compound  space group  functional  result
BaMgSnSb2  Cmc2_1  r2SCAN+rVV10  maximum ρλ over the transport axes 297 ×10⁻¹⁶ Ω m²
Sc2Cu4Ga3Al  P-4m2  DFT (r2SCAN)  maximum ρλ over the transport axes 12.2 ×10⁻¹⁶ Ω m²
Sr2Pt4Si3Sb  P-4m2  DFT (r2SCAN)  maximum ρλ over the transport axes 67.2 ×10⁻¹⁶ Ω m²
ordered PtGe0.5Si0.5  P2_1/m  DFT (r2SCAN)  maximum ρλ over the transport axes 23.1 ×10⁻¹⁶ Ω m²
Ta3Nb6Pt  P2_1/m  DFT (r2SCAN)  maximum ρλ over the transport axes 17.4 ×10⁻¹⁶ Ω m²
Hf3TiSb2P2  P3m1  DFT (r2SCAN)  maximum ρλ over the transport axes 56.1 ×10⁻¹⁶ Ω m²
Mg3CuAu12  P4/mmm  DFT (r2SCAN)  maximum ρλ over the transport axes 10.9 ×10⁻¹⁶ Ω m²
Sr3Au3In8  Immm  DFT (r2SCAN)  maximum ρλ over the transport axes 27.5 ×10⁻¹⁶ Ω m²
La11Cu4Si6  C2/m  DFT (r2SCAN)  maximum ρλ over the transport axes 134 ×10⁻¹⁶ Ω m²; spin polarization of the current 28 %
Sc2AuGa  P4/mmm  DFT (r2SCAN)  maximum ρλ over the transport axes 15.6 ×10⁻¹⁶ Ω m²
Zr3Sn2  P4/mbm  DFT (r2SCAN)  maximum ρλ over the transport axes 21.7 ×10⁻¹⁶ Ω m²
Fe3Co3Ge2  Pmmm  DFT (r2SCAN)  maximum ρλ over the transport axes 19.7 ×10⁻¹⁶ Ω m²; spin polarization of the current 83 %
U3Fe2Si7  Cmmm  DFT (r2SCAN)  maximum ρλ over the transport axes 74.4 ×10⁻¹⁶ Ω m²
BaAu4Ga2Al  R-3m  DFT (r2SCAN)  maximum ρλ over the transport axes 59.5 ×10⁻¹⁶ Ω m²
Ti6Pd5Sn  Immm  DFT (r2SCAN)  maximum ρλ over the transport axes 13.9 ×10⁻¹⁶ Ω m²
ordered Ba0.5Sr0.5AgIn  P-3m1  DFT (r2SCAN)  maximum ρλ over the transport axes 103 ×10⁻¹⁶ Ω m²
Nb3Mn8Ru  P3m1  DFT (r2SCAN)  maximum ρλ over the transport axes 70.4 ×10⁻¹⁶ Ω m²
Zn3InSb3  R-3  r2SCAN+rVV10  maximum ρλ over the transport axes 38.1 ×10⁻¹⁶ Ω m²
TiNi2Rh  P4/mmm  DFT (r2SCAN)  maximum ρλ over the transport axes 16.9 ×10⁻¹⁶ Ω m²; spin polarization of the current -31 %
CoNi14Pt  Amm2  DFT (r2SCAN)  maximum ρλ over the transport axes 9.59 ×10⁻¹⁶ Ω m²; spin polarization of the current 57 %
Nb3Mn8Al  Cm  DFT (r2SCAN)  maximum ρλ over the transport axes 73.9 ×10⁻¹⁶ Ω m²
RhPd2Al3  P4/mmm  DFT (r2SCAN)  maximum ρλ over the transport axes 13.5 ×10⁻¹⁶ Ω m²
Ca8Si11  Imm2  DFT (r2SCAN)  maximum ρλ over the transport axes 89.8 ×10⁻¹⁶ Ω m²
CaZn2Al5  Immm  DFT (r2SCAN)  maximum ρλ over the transport axes 30.6 ×10⁻¹⁶ Ω m²